Computed values

compound & method & remark & log10 of the forward rate constant in s⁻¹ at 200 °C & log10 of the forward rate constant in s⁻¹ at 300 °C & log10 of the forward rate constant in s⁻¹ at 400 °C & log₁₀ of the surface reaction probability per collision from the gas phase at 300 °C \\
\hline
the reaction TiCl4* → TiCl3* + Cl* on Al-terminated γ-TiAl(110) & harmonic transition-state theory on r2SCAN+rVV10//rev-vdW-DF2 & the same calculation in rev-vdW-DF2 missed its lab check on barriers; the slab's lower magnetic state isn't used & 6.4 & 7.7 & 8.5 & 0.0 \\